DFT results

HSE06 hybrid DFT predicts that interstitial vanadium (V, which isn't a vacancy) in diamond-cubic Ge in Fd-3m (at the measured lattice, charge +2, spin 3/2, about Td symmetry, nucleus: Ge with 4 Ge at 2.44 to 2.45 Å, 6.19 Å from the atom with the most spin, mean of 12 alike) (remark: the isotropic part lacks core polarization) has a germanium-73 hyperfine tensor eigenvalue closest to zero of -0.57 MHz, a ⁷³Ge A-tensor principal component (second largest in magnitude) of -0.58 MHz and a principal component of A(⁷³Ge) with the largest absolute value of -0.65 MHz.